Computed values

TiCrB4 [P6/mmm] | r2SCAN | magnetization M 0.3 Bohr magnetons per atom
Rb₃BiNp₂Te₆ [C2/m, #12] | r2SCAN+rVV10 | magnetization M 0.0 Bohr magnetons per atom
Zr2Cr30P19 [P-6] | r2SCAN | magnetization M 0.0 Bohr magnetons per atom
perovskite-type EuRh₃B | r2SCAN | magnetization M 1.1 Bohr magnetons per atom
Rb₂CePa₂Te₆ [C2/m, #12] | r2SCAN+rVV10 | magnetization M 0.4 Bohr magnetons per atom
K₂Li₂UTe₄ [C2/m, #12] | r2SCAN+rVV10 | magnetization M 0.0 Bohr magnetons per atom
TiTaFeRu [F4̄3m, #216] | r2SCAN | magnetization M 0.0 Bohr magnetons per atom
Hf₃MnFe₂ [P4/mmm, #123] | r2SCAN | magnetization M 0.0 Bohr magnetons per atom
CoNi [Pmmn] | r2SCAN | magnetization M 1.3 Bohr magnetons per atom [measured: Co0.5Ni0.5 (alloy, Fm-3m): saturation moment per atom = 1.14 μB]
Sc₄TaIr₅ [P4/mmm, #123] | r2SCAN | magnetization M 0.0 Bohr magnetons per atom
Cs11LiMn4O16 [I-42m] | r2SCAN+U | magnetization M 0.0 Bohr magnetons per atom
CeNiB4 [I4/mmm] | r2SCAN | magnetization M 0.0 Bohr magnetons per atom
YFeCoSi₂ [I4̄m2, #119] | r2SCAN | magnetization M 0.0 Bohr magnetons per atom
WCrRh6 [P4/mmm] | r2SCAN | magnetization M 0.3 Bohr magnetons per atom
La₁₂Co₆Ag [Im3̄, #204] | r2SCAN | magnetization M 0.0 Bohr magnetons per atom
Cu₃(SeO₃)₂I₂ [C2/m, #12] | r2SCAN+rVV10 | magnetization M 0.0 Bohr magnetons per atom
La₈Bi₃As₃ [C2, #5] | r2SCAN+rVV10 | magnetization M 0.1 Bohr magnetons per atom
RhVSe₄ [P1̄, #2] | r2SCAN+rVV10 | magnetization M 0.1 Bohr magnetons per atom
Ti₆Co₁₆Si₇ [Fm3̄m, #225] | r2SCAN | magnetization M 0.0 Bohr magnetons per atom
Co₂(CO₃)Cl₂ [P2₁/m, #11] | r2SCAN+U+rVV10 | magnetization M 0.0 Bohr magnetons per atom
Rb₂Cu₃CrF₁₂ [C2/m, #12] | r2SCAN+U | magnetization M 0.1 Bohr magnetons per atom
TiCrPd₆ [P4/mmm, #123] | r2SCAN | magnetization M 0.0 Bohr magnetons per atom
RaAuF₆ [P1̄, #2] | r2SCAN | magnetization M 0.0 Bohr magnetons per atom
TaFeRuPt [Pmmm, #47] | r2SCAN | magnetization M 0.7 Bohr magnetons per atom
Cs₂RbPu₃F₁₂ [R3̄m, #166] | r2SCAN | magnetization M 0.8 Bohr magnetons per atom
CsCaTiF₆ [C2/m, #12] | r2SCAN+U | magnetization M 0.1 Bohr magnetons per atom
FeP₂O₆ [C2/c, #15] | r2SCAN+U | magnetization M 0.0 Bohr magnetons per atom
La₇Co₂Ag₂ [Imm2, #44] | r2SCAN | magnetization M 0.0 Bohr magnetons per atom
CaMnAmTiO6 [Pc] | r2SCAN+U | magnetization M 0.2 Bohr magnetons per atom
AgMnSe2 [R3m] | r2SCAN | magnetization M 1.0 Bohr magnetons per atom
K2FeF5 [Pnma] | r2SCAN+U | magnetization M 0.0 Bohr magnetons per atom
BaHg₂F₈ [I422, #97] | r2SCAN | magnetization M 0.0 Bohr magnetons per atom